DFT results

PtSnTi₂S₈ (space group P3m1, no. 156), neutral Pt-on-Ti antisite defect (Pt(Ti)) (site 1 of 2), periodic cell with 36 atoms by r²SCAN+rVV10 → calculated widest gap near the Fermi level 0.464 eV, calculated gap between filled and empty levels 0.464 eV
InSiTe₃ (space group P3̄1m, no. 162) by HSE06+D3(BJ) → calculated widest gap near the Fermi level 0.821 eV, calculated gap between filled and empty levels 0.821 eV
Cd₂OS (space group P3m1, no. 156), neutral Cd vacancy (V(Cd)) (next to 3 O and 1 S), periodic cell with 36 atoms by DFT-HSE06 (remark: doubtful) → calculated widest gap near the Fermi level 0.833 eV, net spin moment of the cell 2 μB
CuAs₃O₈ (space group C2/m, no. 12) by DFT-HSE06 (remark: doubtful: it relaxed to a cell whose proportions differ from the given one's by over 8%) → calculated widest gap near the Fermi level 1.587 eV, calculated gap between filled and empty levels 1.587 eV
Mg2Cd2HgS5 (space group P1) by rMS-RPBEl → calculated widest gap near the Fermi level 1.714 eV, calculated gap between filled and empty levels 1.714 eV
AlBi₂LaO₆ (space group R3, no. 146), neutral La-on-Bi antisite defect (La(Bi)) (site 1 of 2), periodic cell with 30 atoms by B3LYP → calculated widest gap near the Fermi level 4.164 eV, calculated gap between filled and empty levels 4.164 eV
CaPbHf2O6 (space group Imm2) by MGGAC → calculated widest gap near the Fermi level 3.836 eV, calculated gap between filled and empty levels 3.836 eV
NiK₂Br₅ (space group I4mm, no. 107), S on the Br site (S(Br)) (5-fold site), 1 in every 20 substituted by HISS → calculated widest gap near the Fermi level 1.369 eV, calculated gap between filled and empty levels 1.101 eV, net spin moment of the cell 3 μB, largest spin moment on one atom 1.278 μB
Mg₃BN₃ (space group P4/mmm, no. 123), Sb on the Mg site (Sb(Mg)) (5-fold site), 1 in every 24 substituted by DFT-HSE06 (remark: doubtful: the moment doesn't fit the electron count, so bands are partly filled on this k-mesh) → calculated widest gap near the Fermi level 1.317 eV, calculated gap between filled and empty levels 0.000 eV, net spin moment of the cell 0.517 μB, largest spin moment on one atom 0.057 μB
In₆NP₃As₂ (space group Cm, no. 8), Ga on the In site (Ga(In)) (site 4 of 6), 16.7% Ga substitution by r²SCAN0 → calculated widest gap near the Fermi level 1.362 eV, calculated gap between filled and empty levels 1.362 eV
Al₈PAs₇ (space group R3, no. 146), neutral As-on-Al antisite defect (As(Al)) (site 4 of 4), periodic cell with 64 atoms by CAM-B3LYP → calculated widest gap near the Fermi level 3.494 eV, calculated gap between filled and empty levels 3.494 eV
RuLaBa₂O₆ (space group R3̄, no. 148), Y on the Ba site (Y(Ba)), 1 in every 6 substituted by DFT-HSE06 (remark: not the ground state; doubtful) → calculated widest gap near the Fermi level 1.229 eV